Simulation summary

formula, space group, system, functional, remark, result
tetragonal CuTi, #129, -, DFT-LDA, without LO-TO splitting, highest zone-center phonon frequency 316 cm-1
orthorhombic Ni2GeSi, #31, "uniaxial strain ∥ [001]: +1.5%, transverse dimensions constant", vdW-DF-cx, -, density of states within about 0.2 eV of the Fermi level 0.306 states/eV per atom
orthorhombic Zr2PbBaO6, #25, -3% equibiaxial strain in (010), PET-OMat-S+D3(BJ) (machine-learned potential), -, volume 14.2 Å³/atom
trigonal Zr2HfS6, #164, "(0001) in-plane biaxial strain of -4.5%, no out-of-plane cell relaxation", HSEsol, -, theoretical band gap 0.00 eV
tetragonal NiFeMn2, #123, "uniaxial strain ∥ [110]: -2.25%, transverse dimensions constant", MACE-MPA-0 (machine-learned potential), -, "energy relative to the unstrained cell 5.112 meV/atom; uniaxial stress, positive in tension -6.147 GPa"
PdAu3, I4/mmm, +0.75% uniaxial strain along [001], DFT (PBEsol), -, volume 16.3 Å³/atom
trigonal VTiBa2S6, #164, -, DFT (PBEsol), -, formation energy -1.82 eV/atom
IrCoNiPdSi8, R3m, -, PET-OMat-S (machine-learned potential), -, elastic constant C44 42.94 GPa
BiSbTe3, -, "2D sheet, uniaxial ΔL/L0 = -1.5% along the in-plane direction orthogonal to a shortest lattice vector", HSE06@PBE, -, electron affinity 4.00 eV
monoclinic cesium hydrogen sulfate, #14, -1% equibiaxial strain in (100), PBE+D3(BJ), -, mean electron effective mass 0.48 m_e
cubic manganese nickel nitride, #221, -, RPBE, -, net magnetic moment 1.90 μB/atom
AlBNAs, P3m1, -, DFT-LDA, -, volume 12.1 Å³/atom